According to DD-PBE0 on HSE06 geometries, an aluminum-on-titanium substitution in rutile (titania) (charge 0, spin 1/2, about C1 symmetry, nucleus: Ti with 6 O at 1.82 to 2.16 Å, 2.16 Å from the atom with the most spin) has an A<sub>iso</sub>(⁴⁷Ti) of 2.41 MHz, a ⁴⁷Ti anisotropic hyperfine coupling b (A∥ = a + 2b) of 0.15 MHz, a C<sub>Q</sub>(⁴⁷Ti) of 22.0 MHz and a N↑ − N↓ in the atom's Voronoi cell of -0.016 electrons.
At the HSE06 level, a vacancy of O next to a vacancy of Ti in tetragonal SrTiO3 (space group I4/mcm) (charge -1, spin 1/2, on the O site with 4 Sr and 2 Ti at a mean 2.49 Å, about C1 symmetry, nucleus: Ti with 6 O at 1.85 to 2.08 Å, 3.94 Å from the atom with the most spin) (remark: this charge is never the stable one; some of the distortion may be the host's own) shows an A<sub>iso</sub>(⁴⁷Ti) of 0.72 MHz, a ⁴⁷Ti anisotropic hyperfine coupling b (A∥ = a + 2b) of -0.13 MHz, a C<sub>Q</sub>(⁴⁷Ti) of 6.74 MHz, an asymmetry parameter η of 0.71, a N↑ − N↓ in the atom's Voronoi cell of -0.004 electrons and a N<sub>d</sub>↑ − N<sub>d</sub>↓ in the atom's PAW sphere of -0.005 electrons.
At the HSE06 level, Ti on Hf's site next to a vacancy of O in monoclinic HfO2 (space group P21/c) (charge -1, spin 1/2, on the O site with 3 Hf at a mean 2.08 Å, about C1 symmetry, nucleus: Ti with 6 O at 2.04 to 2.41 Å, part of the defect and with the most spin) (remark: transition-metal guests' couplings missed their lab check; much of the isotropic part may be the PAW potential's error; the orbital term is left out, and may be large) shows an A<sub>iso</sub>(⁴⁷Ti) of 25.8 MHz.